Computed values

Na3Ca2Cl7 [#36] by DFT (r2SCAN) → enthalpy of formation -2.40 eV/atom
AgCd2AlS4 [#121], bands: hse06, direction: fastest, kelvin: 300, field: 100, length: 50, height: 1.02 by ensemble Monte Carlo (on r2SCAN's valleys corrected by HSE06, with an input set by hand) (remark: with an input chosen by hand) → peak drift velocity v_p of electrons 1.77 10⁷ cm/s, relative decrease in electron velocity between the peak-velocity field and twice that field 32 %, electron drift velocity at 100 kV/cm 1.66 10⁷ cm/s, average electron transit velocity for the first 50 nm traveled in a 100 kV/cm field 1.93 10⁷ cm/s
Pt2Cu [#62] by DFT (r2SCAN) → V/N 14.2 Å³ per atom
inverse spinel zinc orthostannate [#74] by hybrid DFT (HSE06) → hole Fermi surface complexity factor (HSE06) 5.5, HSE06 hole effective mass along the lightest direction 0.75 m_0, minimum same-k energy spacing between the topmost valence band and the next near the valence band maximum in HSE06 0.25 eV, assured hole complexity factor calculated with the HSE06 hybrid functional 3.1, assured hole density-of-states effective mass (HSE06) 3.61 m_0
ZnBeSi2N4 [#82] by QSGW → smallest direct gap from quasiparticle self-consistent GW 6.55 eV
Cd2ZnSe2S [#36], (310) slab by r2SCAN+rVV10 → surface energy γ 0.48 J/m2
CaY3Se4 [#65] by r2SCAN+rVV10 → shear modulus 43 GPa, Young's modulus E 110 GPa
CaPtP [#26] by r2SCAN+rVV10 → calculated density 7.55 g/cc, energy relative to competing phases -95 meV atom⁻¹, cohesive energy per atom 5.23 eV/atom, N(E_F) 0.06 per eV per atom
RbLa2Mn2O7 [I4/mmm] by DFT (r2SCAN) → maximum local moment m_max 2.87 μ_B, magnetization 0.00 T, absolute value of the spin polarization at E_F 0.00 %, lowest energy among non-FM spin configurations, referenced to FM -7 meV per magnetic atom
Rb2TiTeS2 [Cmcm], (221) surface by r2SCAN+rVV10 → surface energy γ 0.37 J/m2
Sr2YFe2AlO7 [#46] by r2SCAN+U → magnetic moment per atom 0.00 Bohr magnetons per atom
AlSiP [#160] by hybrid DFT (HSE06) → calculated smallest direct gap 2.59 eV, calculated density 2.33 g/cc, energy relative to competing phases 59 meV atom⁻¹